DFT results

crystal & space group & system & functional & remark & result \\
\hline
bare GaN (10-10) slab subjected to −1.5% in-plane strain & - & reaction NH3(g) → NH2* + H* (dissociative adsorption; NH2 goes to the Ga atom and H to the N atom) at two bonded surface atoms (bare Ga and bare N), slab model with a 1.28 nm² lateral cell & RPBE//r2SCAN+rVV10 & not checked against measurements; a state may be no true minimum & reaction energy from separated reactants to product -1.38 eV \\
HfO2(-111) (monoclinic, fluorinated surface, 18.3 F/nm²) & - & reaction Hf(NH2)2* + 2 F* → Hf vacancy + HfF2(NH2)2(g) at a top Hf atom (originally bonded to 6 F; already out on the surface, 6.3 Å from its lattice site), reconstructed surface, 1.31 nm² cell & r2SCAN+rVV10 & not checked against measurements; the surface has many rebuilt forms, and lower ones may exist; the surface is metastable, as it has a lower form & desorption energy (E_des) of the etch product 3.38 eV \\
an α-In2Se3-type monolayer of In2SSe2 (S-In-Se-In-Se from the bottom) & - & relaxed from a polar start, fourfold metal below and sixfold above & LDA & not checked against measurements; another form is lower than the polar one & energy of the valence band top measured from the vacuum level above -6.383 eV; vacuum-aligned CBM (top-side vacuum reference) -5.933 eV \\
Ti & P63/mmc, #194 & Be dissolved & optB86b-vdW on r2SCAN geometries & the same calculation in r2SCAN missed its lab check & equilibrium interstitial diffusion activation energy Q, measured from its lowest-energy site 1.84 eV \\
reaction Sc(N(CH3)2)2* + H* → Sc(N(CH3)2)* + HN(CH3)2* on Sc/Si-terminated ScSi(010) (axes c < a < b) & - & - & rev-vdW-DF2 & the saddle is only one stage's, and another may be higher; DFT didn't follow the whole path & breaking Sc-N bond distance at the TS 2.14 Å; d_TS(N-H), forming bond 1.31 Å; imaginary frequency of the transition state (magnitude, rigid slab) 1089 cm-1; net atomic Bader charges summed over the adsorbate in the transition state -0.18 e; ZPE(TS) − ZPE(reactant state) 0.01 eV \\
AlSc & Pm-3m, #221 & Ge_Sc center, Δμ_i ≤ 0 and vacancy E_f ≥ 0 as the only bounds on the rich limits, no limits from other compounds & PBEsol on r2SCAN geometries & not checked against measurements & solution energy of Ge under Sc-rich conditions, relative to bulk Ge 1.28 eV; solution energy of Ge under Al-rich conditions, relative to bulk Ge 0.34 eV \\
hydroxylated α-cristobalite SiO2(101) (single silanols, 4.9 OH/nm²) & - & O atom (in C9H24N3O3Zr; bonded to H and O) of the adsorbed product of the step O-Zr(NEtMe)3* + O3 → O-Zr(NEtMe)2(NMeCHMe-OOOH)* (earlier: Zr(NEtMe)4 binds at O-H and loses NEtMe as HNEtMe), θ = 0.61 nm⁻² & r2SCAN+rVV10 & the product may have lower forms & d(O–H) 0.97 Å; bond distance R(O–O) 1.43 Å; height along the surface normal, measured from the adsorbate-free slab's topmost heavy atom 2.9 Å \\
amorphous gallium zinc oxide with an atomic Ga:Zn ratio of 1:2 & - & H atom (neighbours Ga at 1.59 Å (which has 4 O), Ga at 2.11 Å (4 O); nearest O at 2.52 and 2.62 Å) at an O vacancy holding two H (charge +2; as one H on metal and a hydroxyl; the missing O was bonded to 2 Ga and 1 Zn; nearest metals Ga at 1.9 Å, Ga at 1.9 Å, Ga at 2.9 Å, Zn at 3.0 Å and Zn at 3.3 Å) & r²SCAN & such values missed their lab check, which had only other elements; a learned potential made the glass & C_Q (e²qQ/h) of ²H 0.081 MHz; electric field gradient asymmetry parameter 0.05 \\
the aqueous cleavage of the Si-C bond of SiF3-CH2OH (a cluster model of a low-k film, as made or after a plasma) by water & - & 3 further explicit waters, in pure water, associative path & LC-ωPBE-D3(BJ)/SMD//B3LYP-D4 & this method missed its lab check & Gibbs energy change ΔG for forming the prereaction complex from the separated reactants at 25 °C 18.5 kJ/mol; first transition-state free energy with respect to infinitely separated reactants (silicon–oxygen bond formation and hydrogen transfer, 25 °C) 51.3 kJ/mol; free energy ΔG of the reaction intermediate referenced to infinitely separated reactants (adduct, 25 °C) 6.3 kJ/mol; free-energy barrier height of TS2 vs. free reactants (Si–O made, Si–C broken, H transferred), 25 °C 128.4 kJ/mol; Gibbs free energy change from the separated reactants to the product complex at 25 °C -90.9 kJ/mol \\
β-phase Si3N4 (0001) surface with areal densities of 6.0 NH2/nm² and 6.0 NH/nm² & - & loss peak (mostly the antisymmetric N-H stretch of weakly hydrogen-bonded NH2 bonded to Si) in the infrared difference spectrum (after less before, reacting groups only, field normal to the surface, 20 cm-1 line width) of the step Ru(chd)(CO)3 → Ru(chd)(CO)2* + CO (chd = 1,3-cyclohexadiene), computational cell 1.5 nm² in area & r2SCAN+rVV10 & not checked against measurements; the product may have lower forms & loss of infrared intensity per cell, expressed as that of a single line of equal height 14 km/mol \\
surface step CHCHO* + O* → CHCO* + OH* on the (100) face of rhodium & - & - & RPBE//rev-vdW-DF2 & - & activation barrier from reactants adsorbed at infinite separation 1.53 eV \\
amorphous oxide with a metal composition of In:Ga:Zn = 5:1:3 & - & H atom (neighbours In at 1.84 Å (which has 4 O), In at 1.89 Å (5 O); nearest O at 2.56 and 2.75 Å) at an O vacancy with one H 2.5 Å away (charge -1; as H on metal; the missing O was bonded to 2 In, 1 Ga and 1 Zn; the metals nearest to the vacant site are In at 1.8 Å, In at 1.9 Å, In at 2.7 Å, In at 3.3 Å and Ga at 3.6 Å) & r²SCAN & such values missed their lab check, which had only other elements; a learned potential made the glass; it may ionize in a larger cell; metals trap two of the electrons, and in HSE06 such forms are almost never as stable as charge +1 & C_Q (e²qQ/h) of ²H 0.077 MHz; electric field gradient asymmetry parameter 0.09 \\
reaction Ti(CH3CH(CH3)O)4(g) + (CH3)2NNH2(g) → TiN(s) + 3 CH3C(CH3)O(g) + CH3CH2CH3(g) + HN(CH3)2(g) + 1/2 H2(g) + H2O(g) & - & - & rev-vdW-DF2 & this method missed its lab check, putting depositions too far uphill & ΔE_el for the reaction 1.22 eV; Δ_rG at 200 °C, p_i = 1 bar for every gas -2.67 eV; Δ_rG at 300 °C, p_i = 1 bar for every gas -3.38 eV; Δ_rG at 400 °C, p_i = 1 bar for every gas -4.09 eV \\
β-Ga2O3 & C2/m & Ca on Ga's site next to N on O's site, charge +3, at a 6-fold site of Ga and a 3-fold site of O, C1 symmetry, local vibrational mode: the 2nd highest of 2, an asymmetric O-N-O stretch & r²SCAN & its lab check passed, but had no case like this & Δω_harm (¹⁴N → ¹⁵N at the defect N) -18.5 cm-1 \\
Ta72N18O10 in the amorphous state & - & prepared by the melt-quenching technique & r2SCAN on PBEsol geometries & a learned potential made the glass & approx. PDOS_Ta(E_F)/ΣPDOS(E_F) 96 %; approx. PDOS_N(E_F)/ΣPDOS(E_F) 2 %; approx. PDOS_O(E_F)/ΣPDOS(E_F) 2 % \\
pristine Pd(111) & - & surface Pd atom (bonded to 9 Pd, and to Si of the adsorbate; level with the adsorbate-free surface's top heavy atom; one of 5 alike) beside reacted Si2Cl6 (split into Cl3Si (on Pd), 2 × Cl (on Pd) and ClSi (on Pd)), θ = 0.95 nm⁻² & RPBE ΔSCF on r2SCAN+rVV10 geometries & its lab check passed, but had no case like this; other products may be lower & Pd 3d5/2 binding energy (referenced to the Fermi level, calibrated to one measured line) 335.37 eV; XPS chemical shift of Pd 3d5/2 from the substrate component 0.28 eV \\
free-standing (001) slab of antipolar orthorhombic (Pbca) HfO2 with 6 cation layers & - & indexed on a 10.0 × 5.2 × 5.0 Å cell, bare, doped with 2 N for O and 1 O vacancy per 52 Å² cell, dopants in the outermost cation layer & r2SCAN on r2SCAN+rVV10 geometries & not checked against measurements & nitrogen doping energy ΔE for film + NH3 → doped film + H2O 2.122 eV per N; change in vacuum-level offset upon doping (face nearer the dopants minus far face) -1.06 eV \\
amorphous phase of Y2Si2O7 & - & one H2 molecule, at rest in the lowest-energy site of one cell, centered 2.44 Å from the nearest atom of the pristine glass, shortest contact H–O 2.24 Å & r2SCAN+rVV10 & a learned potential made the glass & largest harmonic wavenumber of the guest species with the host immobilized 4230 cm-1; harmonic vibrational frequency of the guest's 2nd highest mode with the glass atoms frozen 710 cm-1; 3rd highest harmonic frequency of the guest (host atoms fixed) 520 cm-1; 4th highest harmonic normal-mode frequency of the gas species with the glass network fixed 470 cm-1; 5th highest harmonic normal-mode frequency of the gas species with the glass network fixed 430 cm-1; 6th highest harmonic normal-mode frequency of the gas species with the glass network fixed 300 cm-1 \\
otherwise H-covered 3C-SiC(001)-2×1 & - & reaction PH2* → PH* + H* (decomposition of an adsorbed fragment; the group's H moves to a surface Si atom that is bonded to its site) at the two atoms of one dimer (Si-PH2 and bare Si), slab model with a 1.52 nm² lateral cell & transition-state theory on rev-vdW-DF2//r2SCAN+rVV10 & r2SCAN+rVV10 missed its lab check on barriers; the reference surface relaxed to a lower form & log10(k/s⁻¹) at 1100 °C 9.7; log10(k/s⁻¹) at 1350 °C 10.3; log10(k/s⁻¹) at 1600 °C 10.6 \\
amorphous oxide with a metal composition of In:Ga:Zn = 1:2:1 & - & O atom (bonded to 2 Ga and 1 Zn; 2.98 Å from the defect) at an O vacancy (charge 0; the missing O was bonded to 2 In and 1 Ga; nearest metals Zn at 1.5 Å, Ga at 1.8 Å, In at 2.2 Å, In at 2.4 Å and In at 3.7 Å) & r²SCAN & such values missed their lab check; a learned potential made the glass & nuclear quadrupole coupling constant C_Q of ¹⁷O -5.21 MHz; electric field gradient asymmetry parameter 0.65 \\
CH2C(CH2)NCHC* → CH2C(CH2)N* + CHC* on Si/NiSi2(111) (Si-terminated substrate, 15.6 added Si/nm²) & - & slab area 1.15 × 10⁻¹⁴ cm² per cell & rev-vdW-DF2 & this method missed its lab check on clean surfaces' barriers; the barrier may be too high, as the path starts above the reactants' lowest state; the surface itself rearranges & transition-state energy relative to that on the clean surface, both referenced to the gas phase 0.45 eV \\
B1 MgO with 1 substitutional Zn on the Mg sublattice per 16-formula-unit supercell & - & stress-free Im-3m cell, pseudocubic lattice parameters ordered a ≤ b ≤ c & r2SCAN+rVV10 & this method missed its lab check & polar soft-mode frequency ω_SM along a 398 cm-1; ω_soft (E ∥ b) 398 cm-1; soft phonon frequency for polarization along c 398 cm-1; relative contribution of the soft mode to the lattice dielectric constant along a 0.20; relative contribution of the soft mode to the lattice dielectric constant along b 0.20; c-axis soft-mode contribution normalized to the c-axis ionic dielectric constant 0.20 \\
polar o-HfO2 co-doped on the cation sublattice with Sr (3.12%) and Mo (3.12%) & - & relaxed lattice parameters and positions (zero stress), one Hf30SrMoO64 SQS, no configurational averaging & r2SCAN+rVV10 & not checked against measurements & unit-cell edge length a 5.246 Å; b-axis lattice parameter 5.032 Å; c lattice parameter 5.061 Å \\
bare Cu2O(111) & - & C atom (bonded to O and Mo, and to Cu of the surface) of intact adsorbed Mo(CO)6, coverage 0.81 per nm² & r2SCAN ΔSCF on r2SCAN+rVV10 geometries & its lab check passed, but had no case like this; another termination may be more stable; the surface is metastable, as it has a lower form; partly dissociated, with a bond stretched by over 18%; includes a rearrangement of the slab; a bond of the surface opens; less sure, as electrons probably drifted into a level that the hole pulls down & BE(C 1s) relative to E_vac of the surface prior to adsorption (single-line experimental calibration) 291.51 eV \\